When GdWB₂ in C2/m, no. 12 is calculated with r²SCAN, the G is 130 GPa and the Young modulus is 309 GPa.

When W2CoBeSi2 in Ama2 is calculated with r²SCAN, the G is 166 GPa and the Young modulus is 415 GPa.

We ran r²SCAN on CaBeC in P6₃/mmc, no. 194 and found that its G is 83.9 GPa and its Young modulus is 200 GPa.

We ran r²SCAN on Mn₂PdAu₂ in I4/mmm, no. 139 and found that its G is 31 GPa and its Young modulus is 85 GPa.

When CsTaO2F2 in P-62m is calculated with r2SCAN+rVV10, the G is 30 GPa and the Young modulus is 75 GPa.

We ran r²SCAN on V₃AlC in Pm3̄m, no. 221 and found that its G is 103 GPa and its Young modulus is 257 GPa.

When Ca₂EuCoO₅ in P4mm, no. 99 is calculated with r²SCAN, the G is 82 GPa and the Young modulus is 209 GPa.

When BaRu2Ge2 in Fddd is calculated with r²SCAN, the G is 39 GPa and the Young modulus is 104 GPa.

When NdSmMg2Ag4 in P4/mmm is calculated with GGA-PBE, the G is 4 GPa and the Young modulus is 11 GPa.

When Be₄B in P4/nmm, no. 129 is calculated with GGA-PBE, the G is 151 GPa and the Young modulus is 332 GPa. In the lab, it shows a shear modulus of 135 GPa (ceramic, contains BeO and BeB2 impurities and some porosity).

When Gd₂Cu₂Cd in P4/mbm, no. 127 is calculated with r²SCAN, the G is 28 GPa and the Young modulus is 75 GPa.

We ran r²SCAN on Sc₃Zr₃N₂S₄ in P6̄m2, no. 187 and found that its G is 105 GPa and its Young modulus is 256 GPa.